DFT results

With r2SCAN+rVV10//rev-vdW-DF2, we obtain for the surface reaction Si3H8_ad → SiH3SiH2SiH2_ad + H_ad on Si-terminated Mo3Si(110) in the presence of 5.9 coadsorbed I per nm² (in-plane cell area 1.35 nm²) (remark: not checked against measurements; it may split as it lands) a ΔE of reaction with adsorbates at infinite separation of 0.46 eV.
Calculations on the reaction Al(CH3CH(CH2)CH3)(EtCp)* → Al(EtCp)* + CH3CH(CH2)CH3* on Al-terminated NiAl(100) with RPBE//rev-vdW-DF2 (remark: this method puts whole depositions too far uphill; an adsorbate's ring lies on the surface, and has nearly left its metal) yield a ΔE of reaction with adsorbates at infinite separation of -0.19 eV.
Calculations on the reaction Pt(PF3)2* → Pt(PF3)* + PF3* on Si-terminated PtSi(011) (axes b < a < c) precovered with 10.1 Si per nm² (in-plane cell area 1.58 nm²) with r2SCAN+rVV10//rev-vdW-DF2 (remark: this method puts whole depositions too far uphill) yield a ΔE of reaction with adsorbates at infinite separation of 0.40 eV.
With r2SCAN+rVV10//rev-vdW-DF2, we obtain for the surface reaction SiI2N(CH3)2* → N(CH3)2* + SiI2* on C54 TiSi2(131) (Si/Ti termination, a < b < c setting) (remark: not checked against measurements; an adsorbate has partly split) a ΔE of reaction with adsorbates at infinite separation of 0.22 eV.
Calculations on the etch step *NH2 + *NH → *N + NH3(g) (NH3 forming from NH2 and a neighbouring NH; once the site has reacted with 3 HBr) on adsorbate-free AlN(10-10) (simulation cell of 0.93 nm²) with rev-vdW-DF2//r2SCAN+rVV10 (remark: not checked against measurements; other bonds change too; the initial surface may have a lower form) yield a reaction energy (to the separated products, at the best site found) of 3.66 eV.
Calculations on the reaction CH2C(C)CH* → CH2CC* + CH* on Al-terminated D023-ZrAl3(110) with rev-vdW-DF2 (remark: not checked against measurements) yield a ΔE of reaction with adsorbates at infinite separation of 0.53 eV.
With RPBE//rev-vdW-DF2, we obtain for the reaction CCCH2CH2C(O)O* → CCCH2CHC(O)O* + H* on Ir(100) (remark: not checked against measurements) a ΔE of reaction with adsorbates at infinite separation of 0.40 eV.
With rev-vdW-DF2, we obtain for the reaction CCHCHCC* → CHCHC* + C2* on Si/Ti-terminated Ti5Si3(0001) (remark: not checked against measurements; the program warned about an electronic state; an adsorbed atom has sunk below the surface) a ΔE of reaction with adsorbates at infinite separation of -2.31 eV.